Simulation summary

Compound, Symmetry, Theory, Resistivity times mean free path along worst axis [×10⁻¹⁶ Ω m²]
Cu-Au-Sn compound Cu2AuSn4, R-3m, r²SCAN, 13.1
lanthanum nickel antimonide LaNiSb, P63mc, r²SCAN, 88.5